Simulation summary

According to vdW-DF-cx, rhombohedral Ge2 Ni3(0001) surface (space group R3̄m) (12.2 Å thick film) (remark: doubtful: it includes the strain energy of another functional's geometry) has a specific surface energy of 1.7 J m-2.
According to HSE06, trigonal C1 Sc2(112̄0) surface (space group P3̄m1) (8.2 Å thick film) has a calculated Eg of 0.0 eV.
At the PBEsol level, rhombohedral Au2 Sb2 Sn1 (space group R3̄m) (remark: without LO-TO splitting) shows a highest optical phonon frequency at Γ of 124 cm⁻¹.
At the r²SCAN+SOC level, a neutral germanium-on-tin antisite (site 1 of 2) in orthorhombic Ge3 Si2 Sn1 (space group Pmm2) (24-atom cell, μi = μi(pure element)) shows an E_f of -0.3 eV.
According to PBEsol, tetragonal Ni8 Te1(001) surface (space group I4/mmm) (7.2 Å thick film) has a specific surface energy of 2.0 J m-2.
At the HSE06 level, aluminum replacing germanium (site 2 of 3) in monoclinic Ge3 Sn1 Te4 (space group Pm) (1 of 12 replaced) (remark: doubtful: it includes the strain energy of another functional's geometry) shows an energy of substitution of -0.1 eV.
According to HSE06, hexagonal Am1 C1 O5 Rb1 (space group P6₃/mmc) (remark: doubtful) has a density of states within about 0.4 eV of the Fermi energy of 0.000 states/eV per atom.
According to HSE06, tetragonal Sc1 Se4 Y4(110) surface (space group I4/m) (6.2 Å thick film) has a calculated Eg of 0.0 eV.